Computed values

When the band of the antisymmetric Si-C stretch of CH3 bonded to Si (mixed with the motion of the slab's own bonds; rock of CH3 bonded to Si; 2 modes per cell) at the reacting site before the step O-SiMe3* + MoO2Cl2 → O-MoO2Cl* + SiMe3Cl (earlier: SiMe3(NMe2) binds at O-H and loses NMe2 as HNMe2) on OH-terminated α-cristobalite SiO₂(101) with 4.9 single Si-OH groups per nm² (1.6 nm² cell) is calculated with PBEsol (remark: not checked against measurements; less sure, as it couples to atoms that were held; rough, from few k-points), the infrared intensity (per cell, summed over both in-plane directions) is 260 km/mol.